{"compound": "intermetallic LaY₆Sc", "space_group": "#123", "method": "r²SCAN", "mean Bader effective charge QB of La [e]": -0.19, "mean Bader effective charge QB of Y [e]": 0.21, "mean Bader effective charge QB of Sc [e]": -0.78}